tetragonal YCr2Si2C in No. 123 by r2SCAN -> worst-axis resistivity scaling figure of merit ρ0 × λ 33.9 ×10⁻¹⁶ Ω m²
orthorhombic TaCuGaAl in No. 47 by r2SCAN -> worst-axis resistivity scaling figure of merit ρ0 × λ 17.3 ×10⁻¹⁶ Ω m²
hexagonal MgCu2 in No. 194 by r2SCAN -> worst-axis resistivity scaling figure of merit ρ0 × λ 10.2 ×10⁻¹⁶ Ω m²
orthorhombic Ir2GeSb in No. 26 by r2SCAN -> worst-axis resistivity scaling figure of merit ρ0 × λ 57.2 ×10⁻¹⁶ Ω m²